Calculated properties

(2×1)-reconstructed Ge(100) surface with one Ge–OH and one Ge–H per dimer, all Ge–OH on the same side of the row, Cl atom (in ClH2Si; bonded to Si; accepting an H bond from O) of the adsorbed product of the step O-H* + SiH2Cl2 → O-SiH2Cl* + HCl, surface coverage 0.78 nm⁻² by r2SCAN on r2SCAN+rVV10 geometries (remark: the product may have lower forms) → initial-state Bader charge of Cl (no core hole) -0.78 e, final-state Bader charge of Cl, including the core-hole charge -0.01 e, ΔN_Bader of the adsorbate (core-hole state minus ground state, overestimates charge transfer) 0.15
β-Si3N4(0001) with 6.0 NH2 and 6.0 NH per nm², F atom (bonded to Ta; accepting an H bond from N; one of 5 alike) of intact adsorbed TaF5, coverage 0.67 per nm² by HSE06 ΔSCF on r2SCAN+rVV10 geometries (remark: not checked against measurements) → core-level F 1s binding-energy shift relative to F bonded to Ta in gaseous TaF₅, a mean over 5 such atoms -3.50 eV
the reaction TiCl* + H* → Ti* + HCl* on Si/Ti-terminated Ti5Si3(0001) by rev-vdW-DF2 (remark: this method puts whole depositions too far uphill; the program warned about an electronic state) → reaction energy for separately adsorbed reactants and products 3.29 eV
monoclinic ZrO2 in P21/c, N on O's site next to Ti on Zr's site, charge +2, spin 1/2, on the O site with 3 Zr at a mean 2.09 Å, about C1 symmetry, nucleus: O with 1 N at 1.36 Å, 2 Zr at 2.26 to 2.28 Å and 1 Ti at 2.28 Å, 1.36 Å from the atom with the most spin by hybrid DFT (HSE06) → site-projected net spin of p character (PAW sphere) 0.087 electrons
initial intermediate of aqueous acid hydrolysis with H₃O⁺ of the Si-O bond in Si(OH)₂F-OSi(OH)₃, a cluster model for SiO₂, 2 further explicit waters, etchant at 1 mol/L, associative path; at this point: adduct by ωB97M-V/SMD//B3LYP-D4 → Wiberg bond index of the Si–O bond to the leaving group 0.67, net atomic charge of the silicon centre from intrinsic atomic orbitals 1.95 e, IAO partial charge of the leaving oxygen atom -1.02 e
AuAl2 in Fm-3m, free-standing 0.83 nm diameter [100] nanowire, 18 atoms per repeat, as Al12Au6, 300 K, current along the wire by PBEsol + non-self-consistent spin-orbit coupling on rescaled r2SCAN geometries (remark: not checked against measurements) → ballistic-limit conductance (chemical potential shift Δμ = -0.2 eV) 3.18 G₀, ballistic-limit conductance (chemical potential shift Δμ = -0.1 eV) 3.81 G₀, ballistic-limit conductance (chemical potential shift Δμ = +0.1 eV) 4.20 G₀, ballistic-limit conductance (chemical potential shift Δμ = +0.2 eV) 4.19 G₀
OH adsorbed on Si-terminated Mo₃Si(110) precovered with 17.7 O per nm², 1.35 nm² surface supercell by rev-vdW-DF2 (remark: the surface itself rearranges; the layer rearranges into a lower form than its reference; the layer has a lower arrangement that the search missed; may include a further rebuilding of the surface) → d(O_ads–Si_surf), shortest 1.61 Å, O–H bond length in the adsorbate 0.97 Å
argutite (germanium(IV) oxide), Al interstitial (Alᵢ), q = +3, defect density 1×10²⁰ cm⁻³, without phonon-carrier scattering by r2SCAN + T-matrix and Boltzmann transport (remark: this method missed its lab check on dopants that give free carriers; the defect's scattering is probably a little low) → average inverse phonon lifetime due to defects at 1.5 THz 4.7 ns⁻¹, average inverse phonon lifetime due to defects at 2 THz 17 ns⁻¹, average inverse phonon lifetime due to defects at 3 THz 110 ns⁻¹, average inverse phonon lifetime due to defects at 4 THz 290 ns⁻¹, average inverse phonon lifetime due to defects at 6 THz 160 ns⁻¹, average inverse phonon lifetime due to defects at 8 THz 160 ns⁻¹
*CH₃OH → *CH₃O + *H on CH₂CHCH₂*-precovered Ir(111), 2.9 CH₂CHCH₂* nm⁻², 1.03 nm² surface supercell by r2SCAN+rVV10//rev-vdW-DF2 (remark: the same calculation in rev-vdW-DF2 missed its lab check on clean surfaces' barriers; any barrier to entering the layer is left out) → apparent activation barrier, referenced to the gas-phase reactant -0.12 eV
zircon-type ZrSiO₄, Ru atom occupying a Zr lattice site (Ru_{Zr}) by DD-RSH-CAM → PL FWHM (300 K, electron capture, initial charge 0) 0.91 eV
TiC in Fm-3m, dissolved Hf, rich limits set by the pure elements or spontaneous vacancies, ignoring other compounds by optB86b-vdW on r2SCAN geometries (remark: the same calculation in r2SCAN missed its lab check; this route is in doubt) → equilibrium activation energy for diffusion by the Ti vacancy mechanism, relative to its most stable site (Ti-rich limit) 10.95 eV, activation energy for Ti-vacancy-mediated diffusion at equilibrium under C-rich conditions, referenced to the most stable site 10.09 eV
wurtzite GaN in P63mc, Na on Ga's site, charge 0, Cs but nearly C3v symmetry, local vibrational mode: the 3rd highest of 4, in a phonon gap by DFT (r2SCAN) (remark: its lab check passed, but had no case like this; a nearby empty level may soften the modes too much) → harmonic vibrational frequency 475 cm^-1
rutile TiO2 with 1 Be for Ti and 2 Sb for Ti in 16 formula units, lowest arrangement found, stress-free, space group P1 by r2SCAN+rVV10 (remark: not checked against measurements; the rutile cell is partly reconstructed; the rutile cell can't hold a distortion that may lower it) → proportion of the valence band edge derived from oxygen states 0.98, fraction of Ti character at the bottom of the conduction band 0.92, fraction of O character at the bottom of the conduction band 0.06
H₃PO₄-assisted hydrolysis of the Si–O bond in SiF₃-OAl(OH)₂(H₂O) (aluminum silicate cluster model) in aqueous solution, 3 additional explicit water molecules, 1 M etchant, associative mechanism by PBE0-D3(BJ)/SMD//B3LYP-D4 (remark: this method missed its lab check; the change with temperature is unreliable; the metal has fewer neighbors than in many solids, so may react far more easily than its film; the metal may hold too few waters; forms with a further bridge, which can be much lower, were left out) → base-10 logarithm of the per-bond Eyring rate in s⁻¹ at 80 °C and an etchant concentration of 1 mol L⁻¹ 3.9, base-10 logarithm of the per-bond Eyring rate in s⁻¹ at 160 °C and an etchant concentration of 1 mol L⁻¹ 5.2
a-In₂O₃, O atom (bonded to 3 In; 3.80 Å from the defect) at an O vacancy (charge +2; the missing O was bonded to 3 In; nearest metals In at 2.3 Å, In at 2.4 Å, In at 3.3 Å, In at 3.4 Å and In at 4.0 Å) by DFT (r2SCAN) (remark: not checked against measurements; a learned potential made the glass; includes a lasting rearrangement of the glass; without the cell's charged background, about 0.2 eV higher per unit of positive charge; with the core hole its sign may differ) → O 1s binding energy shift without final-state effects, relative to the O average in the defect-free film -0.26 eV, initial-state O 1s core-level shift (CLS) from the same atom's binding energy in the pristine structure -0.31 eV
amorphous In-Zn oxide (In:Zn = 1:3), Zn atom (bonded to 4 O; 3.68 Å from the defect) at an O vacancy (charge +2; the missing O was bonded to 1 In and 2 Zn; nearest metals Zn at 2.2 Å, In at 2.2 Å, Zn at 2.2 Å, Zn at 2.5 Å and Zn at 2.8 Å) by LAK on r2SCAN geometries (remark: such values missed their lab check; a learned potential made the glass) → ⁶⁷Zn quadrupole coupling C_Q (eQV_zz/h) 20.4 MHz
trigonal Ta₂C (ditantalum carbide) in P3̄m1, Cd diffusing by the vacancy mechanism, on the Ta sublattice, in a pair with one Ta vacancy by RPBE on r2SCAN geometries (remark: the same calculation in r2SCAN missed its lab check) → activation energy for diffusion with a frozen-in vacancy concentration 2.74 eV
gaseous Co(CO)2(NO)(PH3), name: dicarbonyl(nitrosyl)(phosphine)cobalt by G0W0@ωB97X-D3(BJ)//ωB97X-D3(BJ) (remark: not checked against measurements; spin-contaminated) → BE of occupied level 19 (levels counted from the highest, degeneracies grouped) 18.9 eV, BE of occupied level 20 (levels counted from the highest, degeneracies grouped) 19.1 eV, BE of occupied level 21 (levels counted from the highest, degeneracies grouped) 20.5 eV, BE of occupied level 22 (levels counted from the highest, degeneracies grouped) 21.8 eV, BE of occupied level 23 (levels counted from the highest, degeneracies grouped) 21.9 eV, BE of occupied level 24 (levels counted from the highest, degeneracies grouped) 22.1 eV
aqueous NbO(OH)₂-ONbO(OH)₂ + H₃PO₄ reaction (Nb–O cleavage, Nb₂O₅ cluster model), with 3 extra explicit water molecules and 1 M etchant, route where the new group first attaches to the metal by PBE0-D3(BJ)/SMD//B3LYP-D4 (remark: this method missed its lab check; includes the metal's uptake of water; the metal may hold too few waters; forms with a further bridge, which can be much lower, were left out) → reactant-complex free energy at 25 °C, referenced to the free reactants -14.5 kJ/mol, G_rel of the 1st TS (forming Nb–O bond, 25 °C, zero at separated reactants) -0.2 kJ/mol, intermediate free energy referenced to the free reactants (bond not yet broken, entering group other than water bonded to the metal, 25 °C) -40.8 kJ/mol, free energy of the second transition state (Nb–O bond breaking) relative to the isolated reactants at 25 °C -10.2 kJ/mol, Gibbs free energy of the product complex relative to the separated reactants at 25 °C -23.2 kJ/mol
cubic SiC (3C, F-43m) with 6.25% of the silicon atoms replaced by vanadium (3.0×10²¹ cm⁻³), non-SOC calculation, ordered array of charge-neutral dopants, undoped r2SCAN cell parameters, dopant point group -42m by HSE06 on r2SCAN geometries (remark: not checked against measurements; another form is close in energy, and other methods may prefer it; one dopant per cell can't show mixed charge states) → number of delocalized host-band carriers per dopant atom 0.00
diamond cubic Si in Fd-3m, Al on Si's site next to Al on Si's site, net spin 0 μB at charge 0 and 1 μB at charge -1 by HSE06 + one-dimensional multiphonon theory (remark: from an extrapolated curve; such values missed their lab check badly, and real capture can be far faster) → electron trapping cross-section at 300 K, direct multiphonon mechanism, trap charge 0 before capture 2.8e-17 cm², electron trapping cross-section at 150 K, direct multiphonon mechanism, trap charge 0 before capture 1.1e-17 cm², electron trapping cross-section at 450 K, direct multiphonon mechanism, trap charge 0 before capture 4.3e-17 cm², direct multiphonon rate coefficient for electron capture at T = 300 K into the defect with initial charge q = 0 5.9e-10 cm³/s, Ea of the electron capture cross section around 300 K, defect initially in charge state 0 0.03 eV, direct nonradiative multiphonon hole capture cross section at T = 300 K, initial charge state -1 1.3e-14 cm²
Si₂Cl₆ adsorbed on fluorinated β-Ga₂O₃(010) with 2.9 terminal and 8.7 bridging F per nm², adsorbed as the whole molecule, 0.73 per square nanometre by RPBE-D3//r2SCAN+rVV10 (remark: not checked against measurements; the surface is metastable, as it has a lower form) → energy of adsorption, negative when adsorption is favorable -0.40 eV
cleavage of the Si–O bond by aqueous OH⁻ in the Si(OH)F₂-OSiH₃ cluster model of SiO₂, 6 additional explicit water molecules, 1 M etchant, associative mechanism by LC-ωPBE-D3(BJ)/SMD//B3LYP-D4 (remark: this method missed its lab check) → reactant-complex free energy at 25 °C, referenced to the free reactants -35.3 kJ/mol, G_rel of the 1st TS (forming Si–O bond, 25 °C, zero at separated reactants) -0.2 kJ/mol, Gibbs free energy of the first intermediate (adduct) relative to the separated reactants at 25 °C -3.7 kJ/mol, G(TS2, 3 H transfers) − G(separated reactants) at 25 °C 1.9 kJ/mol, ΔG(separated reactants → adduct Int2) at 25 °C -54.0 kJ/mol, Gibbs energy ΔG of the Si–O bond-breaking transition state TS3 at 25 °C referenced to infinitely separated reactants 10.7 kJ/mol
amorphous ternary oxide containing indium and gallium in a mole ratio of 3 to 1, In atom (neighbours O at 2.11, 2.14, 2.27, 2.28 and 2.37 Å; H at 1.84 Å; nearest metal Ga at 3.30 Å; 1.84 Å from the defect) at interstitial H (charge -1; as H on metal; nearest metals In at 1.8 Å, In at 2.1 Å, In at 2.8 Å, In at 2.9 Å and In at 3.5 Å) by DFT (r2SCAN) (remark: not checked against measurements; a learned potential made the glass; usually not the lowest form at this charge; without the cell's charged background, about 0.2 eV higher per unit of positive charge; with the core hole its sign may differ) → In 1s binding energy shift without final-state effects, relative to the In average in the defect-free film 0.15 eV, initial-state In 1s core-level shift (CLS) from the same atom's binding energy in the pristine structure -0.01 eV